At the r2SCAN+rVV10//rev-vdW-DF2 level, the reaction Ni(CH2CHCH2)(Cp)* + H* → Ni(Cp)* + CH3CHCH2* on Al-terminated NiAl(100) (remark: the same calculation in rev-vdW-DF2 missed its lab check; no saddle was found on the path) shows a barrier along the proposed path, relative to the separately adsorbed reactants of 0.88 eV.